- P in fcc Cu (at the Σ3 (111)[1$\bar{1}$0] coherent twin STGB), segregant areal density 1.51 nm^-2: DFT (r2SCAN) (remark: this method missed its lab check; the solute's site lies off the boundary plane) solute segregation energy from its most stable site in bulk Cu to the most favourable segregation site (negative for exothermic segregation) -0.03 eV